First-principles data

* LiCu₃ZrTe₄ in P4̄3m: r²SCAN mean atomic volume 26.2 Å³/atom
* YIrSn in Pnma, (001) surface, 15.9 Å film: r²SCAN nearest-neighbor distance averaged over all atoms 2.740 Å, film thickness t from the outermost nuclear positions 14.54 Å, minimum interatomic distance 2.672 Å
* La3RuSn in P21/m, (010) surface, 3.6 Å film: HSE calculated bandgap 0.00 eV
* CdZn6Se7 in R3m, neutral Zn vacancy (site 3 of 6), 42-atom cell, from the pure elements: MACE-MPA-0 (machine-learned potential) defect formation energy 2.64 eV
* HfRhNi₄ in F4̄3m, silver substitutional on rhodium (AgRh), substituted fraction x = 1/4: HSE density of states within about 0.4 eV of the Fermi energy 0.583 states/eV per atom
* Na₂LiSc₆Nb₃N₁₂ in Fmm2: MACE-MPA-0 (machine-learned potential) bulk modulus 161 GPa
* Ru5Ni2Pt in Cm: GGA-PBEsol ΔH_f 0.13 eV/atom
* Sr₂GeNAs in P2₁/m, (010)-oriented surface, t_film = 5.9 Å: PET-MAD-S 1.6 (machine-learned potential) surface formation energy 0.57 J m-2